First-principles data

1. In2AlPAs2 in No. 8: DFT (PBE) average electron effective mass 0.04 mₑ
2. Ta5NbN6(10-10) surface in No. 189, 4.5 Å thick film: DFT (PBEsol) work function φ 4.60 eV
3. YCl in No. 166, sheet, 1 ML: DFT-LDA (remark: doubtful: it includes the strain energy of another functional's geometry) E_f -1.60 eV per atom
4. IrCo(11-20) surface in No. 166, 5.3 Å thick film: SevenNet-l3i5 (machine-learned potential) (remark: not the ground state) surface energy 3.48 J/m2
5. TaNb3C4 in P-6m2, neutral Ta-on-Nb antisite (site 2 of 2), 32-atom cell: DFT (PBE) mean outward displacement of first-shell atoms from the defect site -0.008 Å, maximum displacement of a host atom from its unrelaxed position 0.009 Å
6. GeSi2(100) surface in No. 12, film thickness: 17.5 Å, termination: H: DFT-LDA electron affinity χ 3.96 eV
7. β-Co(111) surface, 8.0 Å thick film: DFT (PBE) (remark: doubtful: it includes the strain energy of another functional's geometry) surface energy 2.06 J/m2 [experiment: Co (Fm-3m): mean surface energy = 2.282 J/m² (high temperature, near melting point)]
8. Al6P4AsSb in No. 8, P-site Se (site 2 of 4), site fraction 1/12: r2SCAN meta-GGA computed largest spacing between adjacent energy levels near the Fermi level 1.290 eV, computed electronic gap between occupied and empty levels 0.000 eV
9. Ga3AsP2 in No. 36: GW (G0W0 from PBE) computed Eg 1.84 eV
10. 4H-ZnS(11-20) surface in No. 186, 9.5 Å thick film: DFT-LDA ionisation energy 6.15 eV [experiment: ZnS (phase not stated): ionisation energy = 7.6 eV]
11. ordered CdSe0.5Te0.5 in No. 8: r2SCAN meta-GGA computed largest spacing between adjacent energy levels near the Fermi level 0.822 eV, computed electronic gap between occupied and empty levels 0.822 eV
12. Ga2NP in No. 156, neutral N-on-P antisite defect (site 2 of 3), 36-atom simulation cell, with respect to the elemental phases: PBE+D3 (remark: doubtful: it includes the strain energy of another functional's geometry) formation enthalpy -1.05 eV
13. B1 CsCl(110) surface, 14.6 Å thick film: HSE06 hybrid DFT computed direct gap Eg,dir 5.435 eV [experiment: bulk CsCl (Pm-3m): band gap = 8.2 eV]
14. Ga3AlPAs3 in Amm2, neutral Al vacancy, 32-atom cell: DFT (PBE) mean outward displacement of first-shell atoms from the defect site -0.243 Å, maximum displacement of a host atom from its unrelaxed position 0.276 Å
15. Na4ClF3 in No. 221: optB88-vdW incompressibility 38 GPa
16. C in R-3m, sheet, 3 layers: rVV10 ⟨dNN⟩ 1.426 Å, height difference Δz between the highest and lowest atoms 6.986 Å, average spacing between neighboring layers 3.493 Å
17. ZrWSi in No. 189: r2SCAN meta-GGA lattice parameter a 7.048 Å, unit-cell parameter c 3.507 Å, mass per unit volume 10.01 g cm⁻³, ⟨dNN⟩ 2.635 Å, average distance from Zr to its 11 nearest neighbors 2.913 Å
18. ordered Sn0.5Ge0.5Se2 in No. 10, Se-site As (next to 2 Ge and 1 Sn), site fraction 1/16: r2SCAN+D3(BJ) lattice parameter a 6.056 Å, lattice parameter b 4.038 Å, unit-cell parameter c 6.295 Å, average distance from the dopant site to its 3 nearest neighbors 2.581 Å, ΔV_atom/V_atom 4.412 %
19. orthorhombic BaCl2(001) surface in No. 62, 14.0 Å thick film: DFT (PBEsol) ⟨dNN⟩ 3.043 Å, geometric slab thickness excluding atomic radii 12.57 Å, separation of the closest pair of atoms 3.006 Å
20. PbSnO2 in No. 51, sheet, 2 monolayers: HSE06@PBE ionisation energy 4.72 eV
21. Pt2GeSi in Pmc21: DFT (PBEsol) (remark: doubtful: it includes the strain energy of another functional's geometry) E_f -0.54 eV per atom
22. FeB, (001) film, ~8 Å thick, outermost Fe replaced by Co: DFT (PBEsol) ⟨dNN⟩ 1.899 Å, height difference Δz between the highest and lowest atoms 6.851 Å, nearest-neighbor distance between a substituted site and the rest of the film 1.990 Å
23. Sc2AlB5N8 in Cm: DFT (PBEsol) cell volume per atom 8.8 Å^3/atom
24. NaScN2I2 in No. 127: DFT (PBEsol) density of states within about 0.4 eV of the Fermi energy 0.371 states/eV per atom